Simulation summary

| Compound | Space group | Functional | Lowest zone-centre optic mode frequency (negative when imaginary) [cm⁻¹] |
|---|---|---|---|
| YLuV2O8 (yttrium lutetium vanadium oxide) | I-4 | DFT-PBEsol | 126.0 |